First-principles data

Q: What does DFT-PBEsol give for V4AgS8 [I-4m2]?
A: The electronic DOS in a window of about ±0.4 eV centered on the Fermi energy is 0.870 states/eV per atom, the G_Hill is 18.57 GPa, the aggregate Young's modulus Y (VRH) is 51.95 GPa, the C11 is 99.60 GPa, the C12 is 78.46 GPa and the C44 is 27.08 GPa.

Q: What does DFT (r2SCAN) give for the (110) surface of La3ScZn4 [P4/mmm] (9.8 Å film)?
A: The ⟨d_NN⟩ is 2.994 Å, the z_max − z_min of the slab's atomic positions is 8.063 Å and the shortest interatomic contact is 2.736 Å.

Task: estimate the r²SCAN+SOC result for Al incorporated on the Zn sublattice (Al_Zn) in Ba3Zn2Sn2 [C2/m] (site fraction 1/8) (remark: doubtful: it includes the strain energy of another functional's geometry).
Answer: ΔE_sub 0.05 eV

Task: estimate the PET-MAD-S 1.6 (machine-learned potential) result for ordered In0.5Ga1.5NSb [R3m] (remark: without LO-TO splitting).
Answer: highest phonon wavenumber at q = 0 (without LO–TO splitting) 607 1/cm